DFT results

- ScAlGe (space group Cmcm): PET-OMat-S (machine-learned potential) E_form -0.58 eV/atom